DFT results

| Crystal | Space group | Theory | Result |
|---|---|---|---|
| NiPt | #6 | DFT-r2SCAN | first-neighbor distance r(Ni–Pt) 2.53 Å; nearest-neighbour spacing d(Ni–Ni) 2.54 Å |
| Mg2Pb | Pnma | DFT-r2SCAN | first-neighbor distance r(Mg–Pb) 2.84 Å |